Within DFT-r2SCAN, a (010) film of PdNiGeSi (about 12 Å thick (on the ordered crystal's own axes), with Pt for the outermost Ge) is found to have a WF of 4.93 eV.
Within DFT-PBE, PbSiGe$_2$(11-20) (P3m1) (6.3 Å film) is found to have a WF of 4.29 eV.
TiIrO$_4$(010) (Cmmm) (6.5 Å film) was studied in DFT-PBE, where its WF equals 5.99 eV.
Within DFT-PBE, L12 Fe$_3$Pd(111) (6.5 Å film) is found to have a WF of 4.70 eV.
Within RPBE, TiVO$_4$(010) (Cmmm) (6.5 Å film) is found to have a WF of 4.98 eV.
A sheet of Cr2SbBr2I (Pmm2) (2 layers) was studied in DFT-r2SCAN (remark: doubtful), where its WF equals 5.55 eV.
A sheet of ZrTaS$_2$Se$_2$ (Pm) (2 layers) was studied in rev-vdW-DF2 (remark: doubtful), where its WF equals 5.37 eV.
Within DFT-PBEsol, the (100) surface of GaAl (Cmmm) (10.1 Å film) is found to have a WF of 4.32 eV.
Within DFT-r2SCAN, the (11-20) face of iron palladium (FePd) (R-3m) (9.5 Å film) is found to have a WF of 4.33 eV.
Ir$_2$NiSi$_6$(100) (Immm) (5.9 Å film) was studied in DFT (LDA), where its WF equals 5.09 eV.
Within DFT-PBE, cubic lutetium dihydride(110) (3.5 Å film) is found to have a WF of 2.40 eV.
PbGe(110) (F-43m) (13.7 Å film) was studied in DFT-PBE, where its WF equals 4.27 eV.
Within DFT-PBEsol, HfMoAs$_4$(010) (Cm) (6.7 Å film) is found to have a WF of 4.52 eV.
AgZn$_3$(11-20) (P-6m2) (8.6 Å film) was studied in DFT-PBE, where its WF equals 4.22 eV.
IrInBi(110) (F-43m) (4.6 Å film) was studied in DFT (LDA), where its WF equals 4.56 eV.
Cu$_3$Sn(0001) (P6$_3$/mmc) (6.3 Å film) was studied in DFT (LDA) (remark: doubtful: the k-mesh, or the interpolation on it, may be too coarse), where its WF equals 4.81 eV.
When InSb (F-43m) is measured, the work function is 4.62 eV. Within revPBE, β-tin-type indium antimonide(100) (9.0 Å film) is found to have a WF of 4.33 eV.
Within DFT-PBE, Mn$_2$NiAuSb$_2$(11-20) (R3m) (4.3 Å film) is found to have a WF of 4.22 eV.
Yttrium-site scandium (Sc$_\text{Y}$) in a sheet of YCI (1 in 8) was studied in RPBE (remark: doubtful), where its WF equals 4.32 eV.
Within DFT (LDA), a (100) film of vanadium dioxide (VO$_2$) (about 9 Å thick, with Se for the outermost O) is found to have a WF of 5.39 eV.
A (001) film of TiNiSi2 (about 10 Å thick (on the ordered crystal's own axes)) was studied in PW91, where its WF equals 3.61 eV.
The (010) surface of TiTaAl4 (Amm2) (7.9 Å film) was studied in DFT-PBE, where its WF equals 4.34 eV.
CoNi$_2$Si$_6$(100) (Immm) (7.6 Å film) was studied in DFT-PBE, where its WF equals 4.89 eV.
Within revPBE, Co$_3$Cu(100) (I4/mmm) (3.5 Å film) is found to have a WF of 3.56 eV.